{"compound": "monoclinic AlZn₄Cu₃", "space_group": "C2/m, no. 12", "method": "r²SCAN", "states at the Fermi level [per eV per atom]": 0.18}
{"compound": "SrZnAl", "space_group": "Pnma", "method": "r²SCAN", "states at the Fermi level [per eV per atom]": 0.59}